Q: What does r²SCAN + spin-orbit coupling give for positive charge carriers (holes) in HgCd2O3 (Imm2) (remark: The undoped crystal's own electrons and holes change the coefficient by 10 μV/K or more up to 10²⁰ per cm³ at 300 K, up to 10²⁰ at 600 K and up to 10²¹ at 900 K, and the second set's often at heavier doping and lower temperature too. Those values, of which some even have their sign reversed, hang on the gap, and on giving electrons and holes the same relaxation time. r2SCAN usually makes a gap too narrow. HSE06 gives these bands a gap of 0.29 eV)?
A: The thermopower S with 1e+18 carriers/cm³ at 600 K is -62 uV/K, the thermopower S with 1e+19 carriers/cm³ at 600 K is -51 uV/K, the thermopower S with 1e+20 carriers/cm³ at 600 K is 86 uV/K and the thermopower S with 1e+21 carriers/cm³ at 600 K is 170 uV/K.

Task: estimate the r²SCAN+U result for Ni9O10 (P-1).
Answer: theoretical band gap Eg 0.6 eV

Task: estimate the r²SCAN+rVV10 result for CH5ClNO3PZn (P21/c).
Answer: Cl-projected mean phonon frequency 154 cm-1

Task: estimate the DFT-r2SCAN result for Sr2Zn2O2TeSe (P3m1) (temp. 300 K).
Answer: median free path of the heat carriers 18 nm, median vg (heat carriers) 2.0 km s⁻¹ and κ-weighted median phonon relaxation time 9.5 ps

Task: estimate the r²SCAN + spin-orbit coupling result for conduction-band electrons in YNiBC (P4/nmm) (remark: The undoped crystal's own electrons and holes change the coefficient by 10 μV/K or more up to 10²¹ per cm³ at 300 K, up to 10²¹ at 600 K and up to 10²¹ at 900 K, and the second set's often at heavier doping and lower temperature too. Those values hang on the overlap, and on giving electrons and holes the same relaxation time. r2SCAN can close a real gap. HSE06 gives these bands no gap).
Answer: thermopower S with 1e+18 carriers/cm³ at 300 K -5 uV/K, thermopower S with 1e+19 carriers/cm³ at 300 K -5 uV/K, thermopower S with 1e+20 carriers/cm³ at 300 K -5 uV/K and thermopower S with 1e+21 carriers/cm³ at 300 K -3 uV/K

Task: estimate the DFT-r2SCAN result for Sr3CaMn2O5S2 (I-4m2) (at 600 K).
Answer: κL along a 2.7 W m-1 K-1, κph ∥ b 2.7 W m-1 K-1 and κL,c 1.1 W m-1 K-1

Q: What does r²SCAN and r²SCAN+rVV10 give for SeO2 (Cc)?
A: The highest longitudinal-optic (LO) polar mode frequency is 974 cm-1.

Task: estimate the DFT-r2SCAN result for YScCF2 (P3m1) (at 300 K).
Answer: wavenumber below which modes carry 50% of the heat in a polycrystal with 100 nm grains 105 cm-1 and wavenumber below which modes carry 90% of the heat in a polycrystal with 100 nm grains 342 cm-1

Q: What does r²SCAN + spin-orbit coupling give for NbFeP (Pnma) (remark: The undoped crystal's own electrons and holes change the coefficient by 10 μV/K or more up to 10²¹ per cm³ at 300 K, up to 10²¹ at 600 K and up to 10²¹ at 900 K, and the second set's often at heavier doping and lower temperature too. Those values, of which some even have their sign reversed, hang on the overlap, and on giving electrons and holes the same relaxation time. r2SCAN can close a real gap)?
A: The intrinsic electrical conductivity in the a direction divided by the relaxation time at 300 K is 49 ×10¹⁸ per Ω m s, the intrinsic electrical conductivity in the a direction divided by the relaxation time at 600 K is 48 ×10¹⁸ per Ω m s, the intrinsic electrical conductivity in the a direction divided by the relaxation time at 900 K is 47 ×10¹⁸ per Ω m s, the intrinsic σ/τ along b at 300 K is 83 ×10¹⁸ per Ω m s, the intrinsic σ/τ along b at 600 K is 84 ×10¹⁸ per Ω m s and the intrinsic σ/τ along b at 900 K is 88 ×10¹⁸ per Ω m s.

Task: estimate the DFT-HSE06 result for Ca3Ge2As4 (P21/c).
Answer: intrinsic electrical conductivity divided by the relaxation time at 600 K 4.1e-05 ×10¹⁸ per Ω m s and intrinsic electrical conductivity divided by the relaxation time at 900 K 0.0038 ×10¹⁸ per Ω m s

Task: estimate the DFT-r2SCAN result for KLiSi2O5 (P21).
Answer: static k value 7

Q: What does DFT-r2SCAN give for rutile ZnF2 (P42/mnm)?
A: The vib. free energy (50 K) is 47 meV atom⁻¹, the vib. free energy (100 K) is 45 meV atom⁻¹, the vib. free energy (200 K) is 33 meV atom⁻¹, the vib. free energy (298 K) is 12 meV atom⁻¹, the vib. free energy (600 K) is -94 meV atom⁻¹ and the vib. free energy (1000 K) is -291 meV atom⁻¹.

Task: estimate the r²SCAN and r²SCAN+rVV10 result for ordered Ga0.5Al0.5Sb (P-4m2) (remark: signs depend on the cell's orientation).
Answer: electro-optic tensor element r51 3.39 pm/V and electro-optic tensor element r13 3.37 pm/V

Q: What does r²SCAN + spin-orbit coupling give for positive charge carriers (holes) in Ba3Zr2S7 (I4/mmm) (remark: The undoped crystal's own electrons and holes change the coefficient by 10 μV/K or more up to 10¹⁸ per cm³ at 600 K and up to 10¹⁹ at 900 K, and the second set's often at heavier doping and lower temperature too. Those values, of which some even have their sign reversed, hang on the gap, and on giving electrons and holes the same relaxation time. r2SCAN usually makes a gap too narrow. HSE06 gives these bands a gap of 1.24 eV)?
A: The thermopower S with 1e+18 carriers/cm³ at 600 K is 676 uV/K, the thermopower S with 1e+19 carriers/cm³ at 600 K is 505 uV/K, the thermopower S with 1e+20 carriers/cm³ at 600 K is 313 uV/K and the thermopower S with 1e+21 carriers/cm³ at 600 K is 157 uV/K.

Q: What does DFT-r2SCAN give for orthorhombic LaLuO3?
A: The specific heat (300 K) is 0.294 kJ/(kg K).

Task: estimate the DFT-r2SCAN result for Y3RhO6 (R-3).
Answer: electronic part of the relative permittivity (εel) 4.57, ionic dielectric constant 7.66, index of refraction (n) 2.14, linear birefringence 0.069, optical reflectivity at photon energies below Eg 0.131 and electronic polarisability 17.7 Å³ per formula unit

Q: What does r²SCAN+rVV10 give for MgBeSn2As4 (I-4) (temp. 300 K)?
A: The cubic anharmonic force as a percentage of the harmonic force at classical thermal displacements is 17, the percent of heat-carrying phonon scattering due to four-phonon processes is 9 and the coherences' conductivity κC as a percentage of total lattice thermal conductivity is 0.00.

Q: What does r²SCAN + spin-orbit coupling give for conduction-band electrons in YbMg2Bi2 (P-3m1) (remark: The undoped crystal's own electrons and holes change the coefficient by 10 μV/K or more up to 10²⁰ per cm³ at 300 K, up to 10²⁰ at 600 K and up to 10²¹ at 900 K, and the second set's often at heavier doping and lower temperature too. Those values hang on the overlap, and on giving electrons and holes the same relaxation time. r2SCAN can close a real gap)?
A: The thermopower S with 1e+18 carriers/cm³ at 900 K is -93 uV/K, the thermopower S with 1e+19 carriers/cm³ at 900 K is -93 uV/K, the thermopower S with 1e+20 carriers/cm³ at 900 K is -92 uV/K and the thermopower S with 1e+21 carriers/cm³ at 900 K is -77 uV/K.

Q: What does r²SCAN + spin-orbit coupling give for positive charge carriers (holes) in Ca3SiO (Imma) (remark: The undoped crystal's own electrons and holes change the coefficient by 10 μV/K or more up to 10¹⁸ per cm³ at 600 K and up to 10¹⁹ at 900 K, and the second set's often at heavier doping and lower temperature too. Those values hang on the gap, and on giving electrons and holes the same relaxation time. r2SCAN usually makes a gap too narrow. HSE06 gives these bands a gap of 0.58 eV)?
A: The thermopower S with 1e+18 carriers/cm³ at 600 K is 208 uV/K, the thermopower S with 1e+19 carriers/cm³ at 600 K is 290 uV/K, the thermopower S with 1e+20 carriers/cm³ at 600 K is 131 uV/K and the thermopower S with 1e+21 carriers/cm³ at 600 K is 48 uV/K.

Q: What does DFT-r2SCAN give for YRu2Ge2 (I4/mmm)?
A: The plasma frequency ωp is 4.3 eV, the ⟨v_F²⟩^(1/2) is 0.56 ×10⁶ m/s, the density of states at the Fermi level for both spins is 0.40 per eV per atom, the electron-phonon coupling strength is 0.30, the electron-phonon coupling parameter for transport is 0.32 and the phonon energy at which the cumulative transport electron-phonon coupling reaches half its total is 14 meV.

Q: What does DFT-r2SCAN give for CuBSeS (Cc)?
A: The piezoelectric stress coefficient e33 maximized over crystal orientation is 0.20 C/m2, the maximum d33 over all directions is 1.2 pC/N, the largest shear piezoelectric strain coefficient is 3.1 pC/N, the absolute value of the hydrostatic piezoelectric charge coefficient is 0.5 pC/N, the longitudinal piezoelectric g constant maximised over direction is 13.9 mV m/N and the largest electromechanical coupling k_t² is 0.2 %.

Task: estimate the r²SCAN + spin-orbit coupling result for PtSiS (Pca21).
Answer: intrinsic Seebeck coefficient at 900 K -225 uV/K

Q: What does DFT-r2SCAN give for Gd3SbO7 (Cmcm) (remark: without LO-TO splitting)?
A: The ω_max(Γ) is 770 cm-1.

Task: estimate the r²SCAN+rVV10 result for CrSbS3 (Pnma).
Answer: vib. free energy (50 K) 40 meV atom⁻¹, vib. free energy (100 K) 38 meV atom⁻¹, vib. free energy (200 K) 23 meV atom⁻¹, vib. free energy (298 K) -2 meV atom⁻¹, vib. free energy (600 K) -119 meV atom⁻¹ and vib. free energy (1000 K) -332 meV atom⁻¹

Q: What does DFT-r2SCAN give for La3YTi4O14 (R-3m) (remark: has imaginary modes)?
A: The most imaginary phonon frequency is -86 cm-1 and the highest lattice vibrational frequency is 760 cm-1.

Task: estimate the r²SCAN+rVV10 and r²SCAN result for tetragonal Rb2TeI6 (P4/mnc).
Answer: band center of the strongest IR absorption 156 cm-1, IR intensity of the most intense mode 546 km/mol, total IR intensity 935 km/mol and highest longitudinal-optic (LO) polar mode frequency 177 cm-1

Task: estimate the r²SCAN + spin-orbit coupling result for conduction-band electrons in PrNbO4 (C2/c).
Answer: thermopower S with 1e+18 carriers/cm³ at 300 K -583 uV/K, thermopower S with 1e+19 carriers/cm³ at 300 K -388 uV/K, thermopower S with 1e+20 carriers/cm³ at 300 K -219 uV/K and thermopower S with 1e+21 carriers/cm³ at 300 K -103 uV/K

Q: What does HSE06 + spin-orbit coupling give for conduction-band electrons in SrY2O4 (Fd-3m)?
A: The thermopower S with 1e+18 carriers/cm³ at 600 K is -483 uV/K, the thermopower S with 1e+19 carriers/cm³ at 600 K is -288 uV/K and the thermopower S with 1e+20 carriers/cm³ at 600 K is -118 uV/K.

Q: What does PBEsol + spin-orbit coupling give for half-Heusler MgAuSn?
A: The temperature coefficient of resistivity at 300 K is 0.35 % per K, the resistivity ρ at T = 77 K is 1.5 micro-ohm cm, the 8 nm wire resistivity at 300 K along the best of three axes is 21 micro-ohm cm, the current-weighted MFP at 300 K is 16 nm, the Drude lifetime τD at T = 300 K is 15 fs and the electronic contribution to the thermal conductivity at 300 K (Wiedemann–Franz law) is 87 W m-1 K-1.

Q: What does r²SCAN + spin-orbit coupling give for electrons in Hg3BeSe4 (I-42m) (remark: The undoped crystal's own electrons and holes change the coefficient by 10 μV/K or more up to 10¹⁸ per cm³ at 600 K and up to 10¹⁸ at 900 K, and the second set's often at heavier doping and lower temperature too. Those values hang on the gap, and on giving electrons and holes the same relaxation time. r2SCAN usually makes a gap too narrow. HSE06 gives these bands a gap of 0.71 eV)?
A: The thermopower S with 1e+18 carriers/cm³ at 900 K is -140 uV/K and the thermopower S with 1e+19 carriers/cm³ at 900 K is -124 uV/K.

Q: What does r²SCAN and r²SCAN+U give for Zn2Mo3O8 (P63mc) (remark: signs depend on the cell's orientation)?
A: The electro-optic tensor element r51 is 3.53 pm/V, the electro-optic tensor element r13 is 2.09 pm/V and the electro-optic tensor element r33 is 1.35 pm/V.

Task: estimate the r²SCAN+rVV10 result for Ba6TeS5 (C2/m) (at 300 K).
Answer: cubic anharmonic force as a percentage of the harmonic force at classical thermal displacements 20 and percent of heat-carrying phonon scattering due to four-phonon processes 6